PBEsol run on Ac1 Si2 Tc4 in No. 65 finished: coherence length ξ of the defect-free superconductor = 60 nm, λ⟨ω²⟩ = 365 meV², relative spread of the superconducting gap Δk across the Fermi surface = 68 %, clean-limit London penetration depth = 75 nm, Allen–Dynes logarithmic average frequency = 20.3 meV
PBEsol run on Cu2 S1 Se1 in No. 115 finished: coherence length ξ of the defect-free superconductor = 252 nm, λ⟨ω²⟩ = 187 meV², relative spread of the superconducting gap Δk across the Fermi surface = 33 %, clean-limit London penetration depth = 47 nm, Allen–Dynes logarithmic average frequency = 10.4 meV
PBEsol run on Al1 C1 Ca2 Co2 in No. 71 finished: coherence length ξ of the defect-free superconductor = 34 nm, λ⟨ω²⟩ = 721 meV², relative spread of the superconducting gap Δk across the Fermi surface = 73 %, clean-limit London penetration depth = 65 nm, Allen–Dynes logarithmic average frequency = 23.3 meV, depairing current density Jd of the defect-free crystal = 71 MA/cm²
PBEsol run on Hg2 Sr1 in No. 74 finished: coherence length ξ of the defect-free superconductor = 847 nm, λ⟨ω²⟩ = 27 meV², clean-limit London penetration depth = 65 nm, Allen–Dynes logarithmic average frequency = 5.4 meV
PBEsol run on Li1 Sn1 in No. 10 finished: coherence length ξ of the defect-free superconductor = 1280 nm, λ⟨ω²⟩ = 128 meV², clean-limit London penetration depth = 35 nm, Allen–Dynes logarithmic average frequency = 11.2 meV
PBEsol run on Ag1 Cd5 Na2 in No. 139 finished: coherence length ξ of the defect-free superconductor = 2370 nm, λ⟨ω²⟩ = 38 meV², clean-limit London penetration depth = 32 nm, Allen–Dynes logarithmic average frequency = 7.2 meV
PBEsol run on ThRhSi3 in I4mm finished: coherence length ξ of the defect-free superconductor = 2084 nm, λ⟨ω²⟩ = 256 meV², clean-limit London penetration depth = 59 nm, Allen–Dynes logarithmic average frequency = 19.4 meV
PBEsol run on CsCl-type LiHg in Pm-3m finished: coherence length ξ of the defect-free superconductor = 1214 nm, λ⟨ω²⟩ = 152 meV², clean-limit London penetration depth = 29 nm, Allen–Dynes logarithmic average frequency = 8.0 meV
PBEsol run on Ba1 In2 Ir1 in No. 63 finished: coherence length ξ of the defect-free superconductor = 3043 nm, λ⟨ω²⟩ = 45 meV², clean-limit London penetration depth = 66 nm, Allen–Dynes logarithmic average frequency = 8.5 meV
PBEsol run on As2 Mg1 Pd2 Y1 in No. 194 finished: coherence length ξ of the defect-free superconductor = 232 nm, λ⟨ω²⟩ = 78 meV², relative spread of the superconducting gap Δk across the Fermi surface = 108 %, clean-limit London penetration depth = 60 nm, Allen–Dynes logarithmic average frequency = 6.9 meV
PBEsol run on ReTc3 in P-6m2 finished: coherence length ξ of the defect-free superconductor = 101 nm, λ⟨ω²⟩ = 274 meV², relative spread of the superconducting gap Δk across the Fermi surface = 21 %, clean-limit London penetration depth = 37 nm, Allen–Dynes logarithmic average frequency = 18.5 meV
PBEsol run on La2Cu2I in P-6m2 finished: coherence length ξ of the defect-free superconductor = 352 nm, λ⟨ω²⟩ = 60 meV², clean-limit London penetration depth = 89 nm, Allen–Dynes logarithmic average frequency = 7.6 meV
PBEsol run on Hf1 Nb4 Ta1 in No. 10 finished: coherence length ξ of the defect-free superconductor = 19 nm, λ⟨ω²⟩ = 279 meV², relative spread of the superconducting gap Δk across the Fermi surface = 23 %, clean-limit London penetration depth = 54 nm, Allen–Dynes logarithmic average frequency = 12.8 meV
PBEsol run on Re1 Rh2 in No. 63 finished: coherence length ξ of the defect-free superconductor = 3595 nm, λ⟨ω²⟩ = 181 meV², clean-limit London penetration depth = 50 nm, Allen–Dynes logarithmic average frequency = 21.2 meV
PBEsol run on fluorite-type NbH2 in Fm-3m finished: coherence length ξ of the defect-free superconductor = 1438 nm, λ⟨ω²⟩ = 1023 meV², clean-limit London penetration depth = 39 nm, Allen–Dynes logarithmic average frequency = 22.8 meV
PBEsol run on H1 Rh3 Sn1 in No. 221 finished: coherence length ξ of the defect-free superconductor = 2586 nm, λ⟨ω²⟩ = 325 meV², clean-limit London penetration depth = 56 nm, Allen–Dynes logarithmic average frequency = 18.7 meV